Formula	Case	Functional	Remark	Result
methylated amorphous SiO2 (a model of SiOCH), with 2.8 Si-CH3 and 1.4 OH per nm²	reaction O-H* + HfCl4 → O-HfCl3* + HCl, 1.45 nm² cell, gas at 10 Pa	transition-state theory on optB88-vdW//r2SCAN+rVV10	r2SCAN+rVV10 missed its lab check on sticking probabilities; one patch of a glass that a learned potential made; the slab may have a lower form	base-10 logarithm of the per-site net rate in s⁻¹ at 150 °C, assuming no competing reactions 4.0; base-10 logarithm of the per-site net rate in s⁻¹ at 250 °C, assuming no competing reactions 3.6; base-10 logarithm of the per-site net rate in s⁻¹ at 350 °C, assuming no competing reactions 3.0; base-10 logarithm of the per-site net rate in s⁻¹ at 450 °C, assuming no competing reactions 2.6
bare (110) face of molybdenum	reaction Hf(NMe2)4 → C8H23HfN4* + H* (by C-H scission; Hf(NMe2)4 = tetrakis(dimethylamido)hafnium) at a full inhibitor layer of aniline (bound by aniline → C6H6N* + ½ H2; 2.6 per nm²), 1.54 nm² slab cell, gas phase at 10 Pa	transition-state theory on optB88-vdW//r2SCAN+rVV10	not checked against measurements; a product has no bond to the surface, and might desorb; assumes that the H is carried off; with estimated vibrations	base-10 logarithm of the per-site net rate in s⁻¹ at 150 °C, assuming no competing reactions -12.4; base-10 logarithm of the per-site net rate in s⁻¹ at 250 °C, assuming no competing reactions -11.2; base-10 logarithm of the per-site net rate in s⁻¹ at 350 °C, assuming no competing reactions -10.4
bare a-HfO<sub>2</sub>	reaction Hf(NEtMe)4 → Hf(NEtMe)3* + NEtMe* (Hf(NEtMe)4 = tetrakis(ethylmethylamido)hafnium), 1.19 nm² slab cell, gas phase at 10 Pa	transition-state theory on HSE06-D3(BJ)//r2SCAN+rVV10	r2SCAN+rVV10 missed its lab check on sticking probabilities; crowded by its periodic images; one patch of a glass that a learned potential made; the adsorbed molecule has a nearly broken bond	base-10 logarithm of the per-site net rate in s⁻¹ at 150 °C, assuming no competing reactions 4.1; base-10 logarithm of the per-site net rate in s⁻¹ at 250 °C, assuming no competing reactions 4.1; base-10 logarithm of the per-site net rate in s⁻¹ at 350 °C, assuming no competing reactions 4.0; base-10 logarithm of the per-site net rate in s⁻¹ at 450 °C, assuming no competing reactions 4.0
amorphous Si3N4 with 4.3 NH2 and 4.3 NH per nm²	reaction [C5HF6O2]* + Mo(CO)6 → [C5HF6O2]Mo(CO)5* + CO at a full inhibitor layer of hexafluoroacetylacetone (enol) (bound by Hhfac + NH2* → C5HO2F6* + NH3; 1.7 per nm²), 1.16 nm² cell, gas at 10 Pa	transition-state theory on ωB97M-V//r2SCAN+rVV10	not checked against measurements; its edge-sharing tetrahedra may be unusually reactive; one patch of a glass that a learned potential made; the slab has a lower form; with estimated vibrations	base-10 logarithm of the per-site net rate in s⁻¹ at 150 °C, assuming no competing reactions -14.7; base-10 logarithm of the per-site net rate in s⁻¹ at 250 °C, assuming no competing reactions -11.9; base-10 logarithm of the per-site net rate in s⁻¹ at 350 °C, assuming no competing reactions -10.1
pristine (100) surface of TiN	reaction Mo(PhEt)2 → C16H19Mo* + H* (by C-H scission, on the surface's metal atoms; Mo(PhEt)2 = bis(ethylbenzene)molybdenum) at a full inhibitor layer of aniline (bound by aniline → C6H6N* + ½ H2; 4.5 per nm²), less one molecule per cell,, 1.78 nm² slab cell, gas phase at 10 Pa	transition-state theory on r2SCAN+rVV10	not checked against measurements; a structure isn't fully relaxed; assumes that the H is carried off; other bonds change too; with estimated vibrations	base-10 logarithm of the per-site net rate in s⁻¹ at 150 °C, assuming no competing reactions -11.8; base-10 logarithm of the per-site net rate in s⁻¹ at 250 °C, assuming no competing reactions -9.9; base-10 logarithm of the per-site net rate in s⁻¹ at 350 °C, assuming no competing reactions -8.5
bare (110) face of tungsten	reaction HfCp(OMe)3 → C8H13HfO3* + H* (by C-H scission; HfCp(OMe)3 = (cyclopentadienyl)trimethoxohafnium) at a full inhibitor layer of acetylacetone (enol) (bound by Hacac → C5H7O2* + ½ H2; 2.7 per nm²), 1.48 nm² slab cell, gas phase at 10 Pa	transition-state theory on rev-vdW-DF2//r2SCAN+rVV10	not checked against measurements; assumes that the H is carried off; with estimated vibrations	base-10 logarithm of the per-site net rate in s⁻¹ at 150 °C, assuming no competing reactions -16.2; base-10 logarithm of the per-site net rate in s⁻¹ at 250 °C, assuming no competing reactions -14.6; base-10 logarithm of the per-site net rate in s⁻¹ at 350 °C, assuming no competing reactions -13.4
bare (0001) face of ruthenium	reaction Ru(chd)(CO)3 → Ru(chd)(CO)2* + CO* (Ru(chd)(CO)3 = tricarbonyl(1,3-cyclohexadiene)ruthenium) at a full inhibitor layer of trimethoxy(propyl)silane (bound by Si(nPr)(OMe)3 → SiC6H15O3* + ½ H2; 1.9 per nm²), 1.57 nm² slab cell, gas phase at 10 Pa	transition-state theory on rev-vdW-DF2//r2SCAN+rVV10	not checked against measurements; from a constrained structure, not a true saddle; the inhibitors move aside, over an unknown barrier; the rate leaves out the wait in a deeper state, so may be far too fast; the top may be a constrained point on the way into the layer; with estimated vibrations	base-10 logarithm of the per-site net rate in s⁻¹ at 150 °C, assuming no competing reactions -14.7; base-10 logarithm of the per-site net rate in s⁻¹ at 250 °C, assuming no competing reactions -12.3; base-10 logarithm of the per-site net rate in s⁻¹ at 350 °C, assuming no competing reactions -10.7
amorphous Al<sub>2</sub>O<sub>3</sub> surface with an OH density of 7.2 nm⁻²	reaction C2H5S* + H2 → EtSH + H* at a full inhibitor layer of ethanethiol (bound by EtSH + OH* → C2H5S* + H2O; 4.5 per nm²), 1.11 nm² slab cell, gas phase at 10 Pa	transition-state theory on HSE06-D3(BJ)//r2SCAN+rVV10	r2SCAN+rVV10 missed its lab check on layers' densities and losses; an approximate top, which may be no true saddle; one patch of a glass that a learned potential made; the slab has a lower form	base-10 logarithm of the per-site net rate in s⁻¹ at 150 °C, assuming no competing reactions -15.1; base-10 logarithm of the per-site net rate in s⁻¹ at 250 °C, assuming no competing reactions -11.8; base-10 logarithm of the per-site net rate in s⁻¹ at 350 °C, assuming no competing reactions -9.6; base-10 logarithm of the per-site net rate in s⁻¹ at 450 °C, assuming no competing reactions -7.9